{"formula": "TaW4Ir5", "sg": "P4/mmm", "xc": "MS0", "N(E) within ~0.4 eV of EF [states/eV per atom]": 0.510}
{"formula": "Fe3LaGe2", "sg": "P6_3/mmc, hexagonal", "xc": "optPBE-vdW", "N(E) within ~0.4 eV of EF [states/eV per atom]": 0.827, "spin polarisation near the Fermi level [%]": -21.09, "maximum site-projected spin moment [μB]": 2.406}
{"formula": "La3Mg4", "sg": "I4/mmm, tetragonal", "xc": "GGA-PBEsol", "N(E) within ~0.4 eV of EF [states/eV per atom]": 0.990}
{"formula": "In2Cu9Zr", "sg": "R-3m, rhombohedral", "xc": "r²SCAN", "N(E) within ~0.4 eV of EF [states/eV per atom]": 0.433}
{"formula": "Ga6Ag", "sg": "P4/mmm, tetragonal", "xc": "r²SCAN", "N(E) within ~0.4 eV of EF [states/eV per atom]": 0.344}
{"formula": "ordered In0.375Al0.625P0.75Sb0.25", "sg": "Cm, monoclinic", "case": "V_In^{0} defect (site 1 of 3), 48-atom cell", "xc": "HSE", "N(E) within ~0.4 eV of EF [states/eV per atom]": 0.150}
{"formula": "Hf3SSeTe4", "sg": "P3m1, trigonal", "case": "V_Te^{0} defect (site 3 of 4), 36-atom cell", "xc": "r2SCAN+rVV10", "N(E) within ~0.4 eV of EF [states/eV per atom]": 0.263}
{"formula": "Ti3MnRh2", "sg": "P4/mmm", "case": "W substituting for Ti (14-fold site), 1 in 12", "xc": "MS-PBEl", "N(E) within ~0.4 eV of EF [states/eV per atom]": 0.822}